* Sn₄Au [Ccce, orthorhombic], (1 1 0)-oriented surface, 8.5-Å-thick slab: DFT-LDA mean distance to the nearest neighbour 2.758 Å, distance between the film's outermost nuclei 7.341 Å, shortest distance between two atoms 2.715 Å
* ordered PdSi₀.₅Ge₀.₅ [Pmc2₁, orthorhombic], (0 1 0)-oriented surface, 12.3-Å-thick slab: DFT (PBEsol) mean distance to the nearest neighbour 2.431 Å, distance between the film's outermost nuclei 11.11 Å, shortest distance between two atoms 2.349 Å
* ordered GaP₀.₅As₀.₅ [Pmc2₁, orthorhombic], (1 1 0)-oriented surface, 10.3-Å-thick slab: DFT (PBE) mean distance to the nearest neighbour 2.376 Å, distance between the film's outermost nuclei 8.662 Å, shortest distance between two atoms 2.279 Å
* InCo [Pm-3m], (110) surface, 13.0 Å film: DFT (PBEsol) mean distance to the nearest neighbour 2.625 Å, distance between the film's outermost nuclei 11.27 Å, shortest distance between two atoms 2.548 Å
* AlNbTiC [P6̄m2, hexagonal], (112̄0)-oriented surface, 6.1-Å-thick slab: DFT (PBEsol) mean distance to the nearest neighbour 2.215 Å, distance between the film's outermost nuclei 4.526 Å, shortest distance between two atoms 1.998 Å
* InAlO₃ [P6₃/mmc, hexagonal], (101̄0)-oriented surface, 8.5-Å-thick slab: DFT (PBEsol) mean distance to the nearest neighbour 1.905 Å, distance between the film's outermost nuclei 7.662 Å, shortest distance between two atoms 1.749 Å
* zinc-blende cadmium monoxide, (1 1 0)-oriented surface, 3.6-Å-thick slab: DFT (PBEsol) mean distance to the nearest neighbour 2.073 Å, distance between the film's outermost nuclei 1.878 Å, shortest distance between two atoms 2.073 Å
* BiSbTe [P3m1, trigonal], (112̄0)-oriented surface, 8.8-Å-thick slab: DFT (PBEsol) mean distance to the nearest neighbour 2.901 Å, distance between the film's outermost nuclei 7.160 Å, shortest distance between two atoms 2.826 Å
* Hf₄C₃N [R3̄m, rhombohedral], (112̄0)-oriented surface, 6.5-Å-thick slab: DFT (PBEsol) mean distance to the nearest neighbour 2.130 Å, distance between the film's outermost nuclei 4.725 Å, shortest distance between two atoms 2.101 Å
* zirconium digermanide [Cmcm, orthorhombic], (0 0 1)-oriented surface, 3.8-Å-thick slab: DFT (PBEsol) mean distance to the nearest neighbour 2.600 Å, distance between the film's outermost nuclei 2.251 Å, shortest distance between two atoms 2.495 Å
* ThCoGa4 [Cmcm], (110) surface, 4.0 Å film: r2SCAN meta-GGA mean distance to the nearest neighbour 2.427 Å, distance between the film's outermost nuclei 2.547 Å, shortest distance between two atoms 2.355 Å
* beta-iron monoboride [Pnma, orthorhombic], (0 0 1)-oriented surface, 6.0-Å-thick slab: DFT (PBE) mean distance to the nearest neighbour 1.901 Å, distance between the film's outermost nuclei 4.931 Å, shortest distance between two atoms 1.670 Å
* ordered Hf₀.₅Zr₀.₅O₂ [P2₁, monoclinic], (1 0 0)-oriented surface, 10.2-Å-thick slab: DFT (PBE) mean distance to the nearest neighbour 2.045 Å, distance between the film's outermost nuclei 9.383 Å, shortest distance between two atoms 1.947 Å
* titanium(IV) oxide [P6₂22, hexagonal], (112̄0)-oriented surface, 9.5-Å-thick slab: r2SCAN meta-GGA mean distance to the nearest neighbour 1.817 Å, distance between the film's outermost nuclei 6.789 Å, shortest distance between two atoms 1.797 Å
* NiCs₂O₂ [I4/mmm, tetragonal], (1 1 0)-oriented surface, 6.2-Å-thick slab: DFT (PBEsol) mean distance to the nearest neighbour 2.185 Å, distance between the film's outermost nuclei 3.145 Å, shortest distance between two atoms 1.686 Å
* W3GeSi5 [Fmm2], (010) surface, 20.7 Å film: DFT (PBE) mean distance to the nearest neighbour 2.574 Å, distance between the film's outermost nuclei 18.58 Å, shortest distance between two atoms 2.514 Å